Calculations on Li_Hf in monoclinic HfO2 with DD-RSH-CAM yield a dNN(Li–O) at q = -3 of 1.93 Å and an off-center displacement of Li (charge state -3) of 0.25 Å.